{"formula": "BiCuBaSe3", "sg": "P-1", "case": "Cd-on-Cu substitution, 1 of 6 replaced", "xc": "r2SCAN+rVV10", "remark": "doubtful: it includes the strain energy of another functional's geometry", "substitution energy E_sub [eV]": 0.46}
{"formula": "Sr3BSbO3", "sg": "P63/mmc", "case": "Ge substituting for Sb, 1 in 6", "xc": "r2SCAN", "substitution energy E_sub [eV]": 2.56}
{"formula": "scheelite-type ScVO4", "sg": "I41/a", "case": "Sb substituting for Sc, 1 in 4", "xc": "r2SCAN", "substitution energy E_sub [eV]": 7.05}
{"formula": "HgCd2S2Se", "sg": "Imm2", "case": "As-on-Se substitution, 1 of 5 replaced", "xc": "r2SCAN-L", "remark": "doubtful: it includes the strain energy of another functional's geometry", "substitution energy E_sub [eV]": 1.77}
{"formula": "spinel V2MgO4", "case": "Ru-on-Mg substitution, 1 of 4 replaced", "xc": "optB88-vdW", "remark": "not the ground state; doubtful: it includes the strain energy of another functional's geometry", "substitution energy E_sub [eV]": 6.75}
{"formula": "In3Sc4Mg", "sg": "Pmma", "case": "Ta-on-Sc substitution (site 2 of 2), 1 of 16 replaced", "xc": "PBEsol", "substitution energy E_sub [eV]": 1.73}
{"formula": "PdIr9W2", "sg": "P4/mmm", "case": "Ni-on-Pd substitution, 1 of 4 replaced", "xc": "BEEF-vdW", "substitution energy E_sub [eV]": -0.17}
{"formula": "AuLaS2", "sg": "Pbcm", "case": "As-on-S substitution (5-fold site), 1 of 16 replaced", "xc": "PBEsol", "remark": "doubtful", "substitution energy E_sub [eV]": 2.54}
{"formula": "Al3B3P4As2", "sg": "Cm", "case": "In substituting for B (next to 1 As and 3 P), 1 in 6", "xc": "r2SCAN+D3(BJ)+SOC", "substitution energy E_sub [eV]": -0.56}
{"formula": "Rh6Mg2C", "sg": "Fm-3m", "case": "P-on-C substitution, 1 of 4 replaced", "xc": "PET-OMat-S (machine-learned potential)", "substitution energy E_sub [eV]": -1.25}
{"formula": "AgS2", "sg": "Fmmm", "case": "Cu-on-Ag substitution, 1 of 10 replaced", "xc": "SevenNet-l3i5 (machine-learned potential)", "remark": "doubtful: it includes the strain energy of another functional's geometry", "substitution energy E_sub [eV]": -0.27}
{"formula": "Al9Y2Ca", "sg": "R-3m", "case": "Hf-on-Ca substitution, 1 of 4 replaced", "xc": "r2SCAN+SOC", "remark": "doubtful: it includes the strain energy of another functional's geometry", "substitution energy E_sub [eV]": 1.15}